First-principles data

compound, symmetry, case, theory, remark, result
Y2Ge3N4O3, "P-42_1m, tetragonal", "(100)-oriented surface, 3.9 Å thin film", HSE06, -, surface energy 1.94 J/m²
AgAu2, "I4_1/amd, tetragonal", "neutral vacancy on the Au sublattice (next to 6 Ag and 6 Au), in the silver-rich limit, using a cell of 24 atoms", PET-OMAD-S (machine-learned potential), -, formation energy 0.83 eV
Cu8Ag, "R-3, rhombohedral", "(0001)-oriented surface, 12.5 Å thin film", MS-B86bl, doubtful, density of states within about 0.2 eV of the Fermi level 0.345 states/eV per atom
Mo2W3Nb, "Imma, orthorhombic", "(110)-oriented surface, 4.0 Å thin film", SevenNet-l3i5 (machine-learned potential), -, surface energy 3.89 J/m²
Ni3PdTiZrHfAs4, "P1, triclinic", "neutral As interstitial, 33-atom simulation cell", r²SCAN, -, largest shift of a host atom 0.518 Å
RuSeTe, "P2_1/c, monoclinic", -, HSE06, -, calculated band gap 1.37 eV
Y3Se2, "R-3c, rhombohedral", "(10-11)-oriented surface, 14.2 Å thin film", HSE06, -, calculated band gap 0.00 eV
Zr7TaC4N4, Pm, "neutral N vacancy (site 3 of 4), 32-atom cell, from the pure elements", HSE06, doubtful: it includes the strain energy of another functional's geometry, formation energy 2.29 eV
NbTiC, "R3m, rhombohedral", "(11-20)-oriented surface, 7.7 Å thin film", r²SCAN, -, mean distance to the nearest neighbour 2.081 Å; distance between the film's outermost nuclei 6.169 Å; shortest distance between two atoms 2.027 Å
NbTaY2N4O2, "Pm, monoclinic", -, PBEsol, -, static dielectric constant 27.4
In2ZnPdPt2Ti3, "Amm2, orthorhombic", "neutral Zn antisite on the Ti site (site 2 of 2), 27-atom simulation cell", PBEsol, -, density of states within about 0.4 eV of the Fermi level 0.685 states/eV per atom
CaLi2Br4, "C2/m, monoclinic", "(110)-oriented surface, 4.0 Å thin film", PBEsol, -, electron affinity 2.58 eV
Hg2MgS3, "Cmc2_1, orthorhombic", "(100)-oriented surface, 12.3 Å thin film", PBEsol, -, electron affinity 4.61 eV
TiNi2Si6, P-3m1, "(10-10) surface, 6.4 Å film", HSE06, doubtful: it includes the strain energy of another functional's geometry, surface energy 1.60 J/m²
LaPbSbO6, P312, "(11-20) surface, 10.9 Å film", HSE06, -, calculated smallest direct gap 3.254 eV
Ca3Ni2Zn2Sb4, P-3m1, "neutral Zn-on-Ca antisite (9-fold site), 33-atom cell, from the pure elements", r²SCAN, -, formation energy 2.90 eV
InPd3, "Pm-3m, cubic", "(311)-oriented surface, 6.0 Å thin film", HSE06, -, work function 4.54 eV
InSrBa2, "I-4, tetragonal", -, PBEsol, -, density of states within about 0.4 eV of the Fermi level 1.346 states/eV per atom; shear modulus (Hill average) 3.70 GPa; Young's modulus (Hill average) 10.29 GPa; elastic constant C11 17.11 GPa; elastic constant C12 15.31 GPa; elastic constant C13 13.43 GPa
Y2MgSe3, -, "(001)-oriented slab, ~9 Å thick, indexed on the ordered crystal's axes, outermost Y replaced by Lu", HISS, doubtful: this k-mesh is coarse for a metal, work function 2.03 eV
Al12V, "Im-3, cubic", "Hg substituting for Al, 1/24 substitution", HSE12s+SOC, -, density of states within about 0.4 eV of the Fermi level 0.419 states/eV per atom
beta-PtO2, Pnnm, "neutral H interstitial, 24-atom cell", r²SCAN, -, largest shift of a host atom 0.098 Å
Ba2SbSnP, P21/m, "(100) surface, 14.7 Å film", r²SCAN, -, ionization energy 2.86 eV
Sn2SSe2Te, "Imm2, orthorhombic", -, MACE-MPA-0 (machine-learned potential), -, lowest optical phonon at the zone centre (negative if imaginary) 41.18 cm⁻¹
Ti2TeSe6, -, "V substituting for Te in a sheet, 1 in 5", PBEsol, -, substitution energy -1.66 eV
Ag6AuPd, "P-6m2, hexagonal", "neutral Au antisite on the Ag site (site 1 of 2), 24-atom supercell, elemental reference states", PBEsol, -, formation energy -0.12 eV
BiNi2Sc5, "I4/mcm, tetragonal", "neutral Sc interstitial, 32-atom supercell, elemental reference states", MS0, doubtful: it includes the strain energy of another functional's geometry, formation energy 2.60 eV
Cd2SeTe, "Pmc2_1, orthorhombic", "Sb substituting for Se, 1/8 substitution", MS-PBEl, doubtful: it includes the strain energy of another functional's geometry, substitution energy 2.04 eV
ZnTi2N, "P6_3/mmc, hexagonal", "Hf substituting for Ti, 1/16 substitution", PBEsol, -, density of states within about 0.4 eV of the Fermi level 0.537 states/eV per atom
cesium dibromoiodide, "R-3m, rhombohedral", -, vdW-DF3-opt1, -, formation energy -1.36 eV per atom
Ag7Ni, "Fm-3m, cubic", "Mg substituting for Ag (next to 12 Ag), 1/28 substitution", r²SCAN, -, density of states within about 0.4 eV of the Fermi level 0.344 states/eV per atom
TaAs, P63/mmc, "(11-20) surface, 10.0 Å film", r2SCAN+D3(BJ)-ATM, -, density of states within about 0.2 eV of the Fermi level 0.373 states/eV per atom
IrCo3La2, "R-3m, rhombohedral", -, PBEsol, -, volume 16.1 Å³ per atom